Simulation summary

Within PBEsol, the tetragonal Ta2Nb3CN4(110) surface in I4/mmm (6.6 Å thick layer) is found to have a work function of 3.27 eV.